r2SCAN+rVV10 gives the etch step (*Ge)2SiCl2 + Cl2(g) → (*Ge)SiCl3 + *GeCl (Cl2 breaking the Si-Ge back bond; once the site has reacted with 1 Cl2; Ge in place of three of the site's Si neighbours) on Si(100)-(2×1), with one Cl on each dimer atom (1.18 nm² cell) (remark: includes the strain of a crowded layer) a zero-point correction to the activation barrier (from the adsorbed state) of 0.00 eV, a zero-point correction to the transition-state energy (relative to the separated reactants) of 0.01 eV, a zero-point correction to the adsorption energy before reaction of 0.02 eV and a zero-point correction to the reaction energy (from the separated reactants to the product) of 0.04 eV.
r2SCAN+rVV10 gives the etch step (*Ge)2(*GeCl)GeCl + MeOH(g) → (*Ge)2(*GeCl)Ge(OCH3) + HCl(g) (MeOH replacing Cl) on Ge(100)-(2×1):Cl with one Cl per dimer atom (lateral cell size: 1.28 nm²) (remark: the saddle may be that of another motion) a zero-point correction to the activation barrier (from the adsorbed state) of -0.10 eV and a zero-point correction to the transition-state energy (relative to the separated reactants) of -0.05 eV.
r2SCAN+rVV10 predicts that the etch step (*Ge)(*GeH)(*Si)SiH + HF(g) → (*Ge)(*Si)SiHF + *GeH2 (HF breaking the Si-Ge dimer bond) on (100)-(2×1) Si<sub>0.5</sub>Ge<sub>0.5</sub> with one H on each dimer atom (bonded neighbors of one Si in the initial state: H (1.49 Å), Si (2.36 Å), Ge (2.40 Å), Ge (2.45 Å), lateral cell area 1.22 nm²) (remark: one random arrangement of the alloy) has a zero-point correction to the activation barrier (from the adsorbed state) of -0.06 eV, a zero-point correction to the transition-state energy (relative to the separated reactants) of -0.02 eV, a zero-point correction to the adsorption energy before reaction of 0.04 eV and a zero-point correction to the reaction energy (from the separated reactants to the product) of 0.03 eV.
r2SCAN+rVV10 predicts that the etch step (*O)3SiF + H(g) → (*O)2SiHF + *O• (H• breaking the Si-O back bond, from the Si side) on F/α-cristobalite SiO<sub>2</sub>(101) at a coverage of 4.9 nm⁻² (lateral cell size: 1.63 nm²) (remark: the saddle may be that of another motion) has a zero-point correction to the activation barrier (from the adsorbed state) of 0.13 eV and a zero-point correction to the transition-state energy (relative to the separated reactants) of 0.16 eV.
r2SCAN+rVV10 gives the reaction Ga (adatom) + In (top layer) → Ga (top layer) + In (adatom) (an adatom's exchange into the top layer) on clean InP (110) (1.47 nm² simulation cell) a zero-point correction to the activation barrier of 0.00 eV and a zero-point correction to the reaction energy of 0.01 eV.
r2SCAN+rVV10 gives the etch step *TiF + *O + HF(g) + H2O(g) → *TiF-F + *O-H + H2O(g) (HF splitting its H-F bond over TiF and O, with H2O as the proton's relay) on fluorinated anatase TiO2(001), with 4.7 terminal F per nm² (in-plane supercell area: 1.28 nm2) (remark: the saddle covers only a later part of the step) a zero-point correction to the activation barrier (from the start of the path) of 0.01 eV and a zero-point correction to the transition-state energy (relative to the separated reactants) of 0.17 eV.
r2SCAN+rVV10 gives the etch step (*N)2(*NH)Si(NH2) + SF4(g) → (*N)2(*NH)SiF + SF3(NH2)(g) (SF4 replacing NH2) on β-Si<sub>3</sub>N<sub>4</sub>(0001) surface with 6.0 NH<sub>2</sub> and 6.0 NH groups per nm² (in-plane supercell area: 1.50 nm2) a zero-point correction to the activation barrier (from the adsorbed state) of -0.01 eV, a zero-point correction to the transition-state energy (relative to the separated reactants) of 0.02 eV, a zero-point correction to the adsorption energy before reaction of 0.03 eV and a zero-point correction to the reaction energy (from the separated reactants to the separated products) of 0.02 eV.
r2SCAN+rVV10 predicts that the reaction O-H* + SiMe3(NMe2) → O-SiMe3* + HNMe2 (first ligand exchange) on hydroxylated wurtzite ZnO(10-10), with 3.0 terminal OH, 3.0 bridging OH and 3.0 H2O per nm² (1.34 nm² cell) has a zero-point correction to the activation barrier (from the adsorbed state) of 0.03 eV, a zero-point correction to the transition-state energy (relative to the separated reactants) of 0.02 eV, a zero-point correction to the adsorption energy before reaction of -0.01 eV and a zero-point correction to the reaction energy (from the separated reactants to the separated products) of 0.00 eV.
r2SCAN+rVV10 predicts that the ligand transfer O* + SOCl2 → O-SOCl* + Cl*, which hands Cl to a top Hf atom (originally bonded to 6 O) on unmodified (-111) face of monoclinic-phase HfO<sub>2</sub> (in-plane supercell area: 1.31 nm2) (remark: the saddle covers only a later part of the step) has a zero-point correction to the activation barrier (from the adsorbed state) of -0.01 eV and a zero-point correction to the transition-state energy (relative to the separated reactants) of 0.03 eV.
r2SCAN+rVV10 predicts that the reaction SiH2Cl2(g) → SiHCl2* + H* (dissociative adsorption; SiHCl2 goes to the C atom and H to the Si atom) at the two atoms of one dimer (bare Si and bare C) on clean Si(001)-(2×1) (2.36 nm² simulation cell) has a zero-point correction to the activation barrier (from the adsorbed state) of -0.02 eV, a zero-point correction to the transition-state energy (relative to the separated reactants) of 0.00 eV, a zero-point correction to the adsorption energy before reaction of 0.01 eV and a zero-point correction to the reaction energy (from the separated reactants to the product) of 0.03 eV.
r2SCAN+rVV10 gives the reaction H* + H* → H2(g) (recombinative desorption) at neighbouring atoms of two dimers in one row (Si-H and Si-H) on otherwise clean silicon (001)-2×1 surface with one antimony atom just beneath the site (2.36 nm² simulation cell) a zero-point correction to the activation barrier of -0.09 eV and a zero-point correction to the reaction energy (to the separated products) of -0.16 eV.